α-quartz SiO2 (P3221), C on Si's site next to interstitial O, charge -1, spin 1/2, about C1 symmetry, nucleus: O with 1 Si at 1.64 Å, part of the defect and with the most spin by r2SCAN on HSE06 geometries (remark: this charge is never the stable one) -> quadrupole coupling eQVzz/h of ¹⁷O -11.8 MHz, net spin on the atom (in its Voronoi cell) 0.791 electrons
monoclinic HfO2 (P21/c), Cu on Hf's site, charge -2, spin 1/2, about C1 symmetry, nucleus: O with 1 Cu at 1.91 Å and 2 Hf at 1.99 to 2.09 Å, 1.91 Å from the atom with the most spin by r2SCAN on HSE06 geometries -> quadrupole coupling eQVzz/h of ¹⁷O -2.64 MHz, net spin on the atom (in its Voronoi cell) 0.072 electrons
α-Al2O3, v_O-v_O associate, charge -1, spin 1/2, about Ci symmetry, nucleus: O with 4 Al at 1.84 to 1.97 Å, 3.04 Å from the atom with the most spin, mean of 2 alike by r2SCAN on HSE06 geometries -> quadrupole coupling eQVzz/h of ¹⁷O 2.03 MHz, net spin on the atom (in its Voronoi cell) 0.014 electrons
beta-Ga2O3 (C2/m), H_i-C_O associate, charge 0, spin 1/2, on the O site with 3 Ga at a mean 1.91 Å, about Cs symmetry, nucleus: O with 3 Ga at 1.83 to 1.97 Å, 3.03 Å from the atom with the most spin, mean of 2 alike by r2SCAN on HSE06 geometries (remark: this charge is never the stable one) -> quadrupole coupling eQVzz/h of ¹⁷O 5.37 MHz, net spin on the atom (in its Voronoi cell) 0.047 electrons